Calculated properties

Formula & Symmetry & Functional & Volume [Å³ per atom] \\
\hline
Hg$_3$Ga$_3$Te$_2$SeI$_3$ & P31m & rVV10 & 33.4 \\
BaZnGe$_3$ & I4mm & LDA & 21.3 \\
TiW$_2$RuN$_2$ & Imm2 & r²SCAN & 11.8 \\
SrSc2In3 & P4/mmm & r2SCAN+SOC & 25.6 \\